DFT results

According to DFT (PBEsol), monoclinic HgZn5Se6 (No. 6) has a calculated Eg^dir of 0.586 eV.
At the rVV10 level, In2ClI (Amm2) shows an E_form of -0.88 eV atom⁻¹.
At the DFT (PBE) level, CsCl-type NiAl (uniaxial strain ε = -1% along [111]) shows a calculated band-gap energy of 0.00 eV. Experimentally, unstrained NiAl (CsCl structure, Pm-3m) has a band gap of 0 eV (metallic, no gap).
According to DFT (PBEsol), a freestanding sheet of V3SnS8 has a spin polarisation in the vicinity of the Fermi level of 51.65 % and a max. atomic spin moment ms of 0.890 Bohr magnetons.
At the DFT-LDA level, a sheet of NbWS2Se2 shows a density of states N(E) averaged over approximately EF ± 0.2 eV of 0.507 states/eV per atom.
At the r2SCAN meta-GGA level, cubic ordered InSb0.25As0.75 (No. 215) shows an incompressibility of 53 GPa.
According to PET-OMat-S (machine-learned potential), hexagonal InGa2P3 (No. 186) (constrained to the InGa2As3 lattice) has an incompressibility of 35 GPa.
At the PBE0@PBE level, a freestanding sheet of ordered W0.5Mo0.5S2 (biaxially strained in plane by -0.5%) shows a calculated band-gap energy of 3.06 eV.
At the GFN1-xTB (tight binding) level, GaB4N3P2 (R3m) (+2% biaxial strain in the (0001) plane) shows a calculated Eg^dir of 0.619 eV.
At the DFT (PBE) level, orthorhombic W2MoO9 (No. 65) (+1% biaxial (001) strain at constant perpendicular cell length) shows an E_strain of 3.790 meV/atom and a ⟨σ∥⟩ (tension positive) of 4.252 GPa.
According to LAK, cubic WO3 has a calculated band-gap energy of 1.13 eV. When WO3 (P21/c) is measured, the band gap is 2.7 eV (indirect).
According to DFT (PBE), tetragonal SrAl2HfO6 (No. 123) (6 GPa) has an electron band mass of 0.58 mₑ.
At the PET-MAD-S 1.6 (machine-learned potential) level, SrZrAs2 (R-3m) shows a volume per atom of 25.0 Å³ per atom.
According to DFT (PBE), monoclinic NbPtSe2Te2 (No. 10) has a density of states N(E) averaged over approximately EF ± 0.2 eV of 0.711 states/eV per atom.
At the DFT (PBEsol) level, orthorhombic ZrNiSi2 (No. 31) shows a volume per atom of 14.1 Å³ per atom.
At the PBE+U level, tetragonal Sr2TiRuO6 (No. 87) (+1% biaxial (100) strain at constant perpendicular cell length) shows a calculated band-gap energy of 0.00 eV.
At the DFT (PBEsol) level, tetragonal Si2GeC (No. 115) shows a density of states N(E) averaged over approximately EF ± 0.2 eV of 0.218 states/eV per atom and an average band velocity magnitude at EF of 5.236 10⁵ m/s.
According to PET-MAD-S 1.6+D3(BJ) (machine-learned potential), monoclinic ordered Ga1.5Al0.5O3 (No. 8) has a volume per atom of 10.1 Å³ per atom.
According to PET-OMAD-S (machine-learned potential), orthorhombic ScTaAlAs (No. 59) (remark: without LO-TO splitting) has a highest phonon wavenumber at q = 0 (without LO–TO splitting) of 339 cm⁻¹.
According to DFT (PBE), tetragonal Cu2ZnO4 (No. 141) ((110) plane strained biaxially by +1%) has an E_strain of 0.146 meV/atom and a ⟨σ∥⟩ (tension positive) of 0.649 GPa.
According to WC, orthorhombic ScB3N4 (No. 25) (constrained to the AlB3N4 lattice) has a density of states N(E) averaged over approximately EF ± 0.2 eV of 0.166 states/eV per atom.
At the DFT (PBE) level, tetragonal ordered PbS0.2Te0.8 (No. 139) shows an electron band mass of 0.19 mₑ.
At the DFT (PBEsol) level, orthorhombic TiSiO4 (No. 65) ((001) plane strained biaxially by -0.75%) shows a lattice parameter a of 6.192 Å, a b-axis length of 6.247 Å, a unit cell dimension c of 2.798 Å, a calculated density of 4.294 g/cm3, an average nearest-neighbor distance of 1.818 Å and a minimum distance from O to its nearest neighbors of 1.792 Å.
At the CHGNet 0.3.0 (machine-learned potential) level, tetragonal SrCaRu2O6 (No. 123) shows a volume per atom of 12.4 Å³ per atom.
According to DFT (PBEsol), tetragonal ZrNbCN (No. 123) (+3.6% biaxial (001) strain at constant perpendicular cell length) has a lowest zone-centre optic mode frequency (negative when imaginary) of 179.6 cm⁻¹.
At the DFT (PBE) level, rock-salt YS (Fm-3m) shows an E_form of -2.01 eV atom⁻¹.
At the optB88-vdW level, trigonal PtSeTe (No. 156) ((10-10) plane strained biaxially by -3.6%) shows a volume per atom of 23.0 Å³ per atom.
According to r2SCAN meta-GGA, orthorhombic Zr2Ti2NbN5 (No. 71) ((100) plane strained biaxially by +3%) has a volume per atom of 11.3 Å³ per atom.
At the SevenNet-l3i5 (machine-learned potential) level, IrNi5Cu2Al8 (Cmmm) shows an E_form of -0.60 eV atom⁻¹.
According to GFN1-xTB (tight binding), hexagonal W3TaS8 (No. 187) has a density of states N(E) averaged over approximately EF ± 0.4 eV of 0.242 states/eV per atom.
At the MACE-MPA-0 (machine-learned potential) level, rhombohedral ZnCdGaAl3O8 (No. 160) ((0001) plane strained biaxially by +1.5%) (remark: without LO-TO splitting) shows a highest phonon wavenumber at q = 0 (without LO–TO splitting) of 740 cm⁻¹.
According to revPBE+D3(BJ), alpha′-Ag3In (No. 221) ((110) plane strained biaxially by +1.5%) has a calculated band-gap energy of 0.00 eV.